Computed values

Compound, Symmetry, System, Functional, Remark, ΔE_sub [eV]
Cd5ZnS4Te2, P3m1, "Br substituting for Te (site 2 of 2), 1 in 8", optB88-vdW, doubtful: it includes the strain energy of another functional's geometry, -0.50
trigonal La3NiIn5 intermetallic, #157, "substitutional thallium on the indium site (9-fold site), sublattice concentration 1/15", r2SCAN+SOC, doubtful: it includes the strain energy of another functional's geometry, 0.11
orthorhombic HgKC2N2I, #63, "substitutional rubidium on the potassium site, sublattice concentration 1/6", DFT (LDA), doubtful: it includes the strain energy of another functional's geometry, -0.08
rock salt SnSe, #225, "substitutional zinc on the tin site, sublattice concentration 1/16", hybrid DFT (HSE06), "doubtful: the cells may differ in a second way, such as a distortion that only some of them made, so their differences needn't come from the stated change", -0.36